Calculated properties

## half-Heusler TiNiGe [F-43m], (110) surface, 5.9 Å film
PBEsol results
γ_surf: 2.44 J/m2